Simulation summary

- rhombohedral Y₈SiSe₄S₃ in R3̄m: r2SCAN permittivity at 633 nm (ε1) -1.6, permittivity at 633 nm (ε2) 3.6